* amorphous SiO2 with 4.1 OH per 100 Å² of surface, reaction O-H* + AlMe2(OiPr) → O-AlMe2* + iPrOH (AlMe2(OiPr) = isopropoxodimethylaluminium) at a full inhibitor layer of bis(dimethylamino)dimethylsilane (bound by SiMe2(NMe2)2 + H* → SiC4H12N* + C2H7N; 2.1 per nm²), lateral cell area: 1.45 nm²: r2SCAN+rVV10 (remark: one patch of a glass that a learned potential made; the slab has a lower form) smallest of 4 reacting H–O interatomic distances at the saddle point 1.12 Å, largest of 4 reacting H–O interatomic distances at the saddle point 1.32 Å, smaller reactive Al-O separation at the transition state 1.82 Å, longer active Al-O distance in the transition state 1.85 Å
* bare TiN(100), reaction [CO2]H* + RuO4 → [CO2]ORuO2(OH)* at a full inhibitor layer of HCOOH (bound by HCOOH → CHO2* + ½ H2; 5.6 per nm²), 1.78 nm² cell: r2SCAN+rVV10 (remark: its electronic state is in doubt) r‡(H–O) for the reacting atoms 1.38 Å, r‡(C–O) for the reacting atoms 1.41 Å, r‡(C–H) for the reacting atoms 1.27 Å
* a-Si3N4 surface bearing 4.3 NH2 groups and 4.3 NH groups per nm², reaction N-H* + MoO2(acac)2 → N-MoO2(acac)* + Hacac (MoO2(acac)2 = bis(acetylacetonato)dioxomolybdenum) at a full inhibitor layer of acetic acid (bound by AcOH + NH2* → C2H3O2* + NH3; 4.3 per nm²), less one molecule per cell,, lateral cell area: 1.16 nm²: r2SCAN+rVV10 (remark: one patch of a glass that a learned potential made; the slab has a lower form) r‡(H–O) for the reacting atoms 1.21 Å, r‡(Mo–N) for the reacting atoms 2.06 Å, r‡(N–H) for the reacting atoms 1.32 Å, smaller reactive Mo-O separation at the transition state 2.25 Å, longer active Mo-O distance in the transition state 3.30 Å
* clean Cu(111) surface, reaction [CO2]H* + RuO4 → [CO2]ORuO2(OH)* at a full inhibitor layer of HCOOH (bound by HCOOH → CHO2* + ½ H2; 6.7 per nm²), lateral cell area: 1.48 nm²: r2SCAN+rVV10 r‡(H–O) for the reacting atoms 1.15 Å, r‡(C–O) for the reacting atoms 2.33 Å, r‡(C–H) for the reacting atoms 1.41 Å